Computed values

r2SCAN run on interstitial H near the interface of SiO2 with the polar 4H-SiC faces, (0001) and (000-1), 4.7 Å into the 4H-SiC from interface 2, the C face, (000-1), of 4H-SiC against SiO2, bonded to 1 C + 1 Si at charge +1, bonded to 3 Si at charge -1 (remark: one site in one model; the same calculation in HSE06 missed its lab check) finished: transition level above valence band of 4H-SiC (+1/-1) = 1.38 eV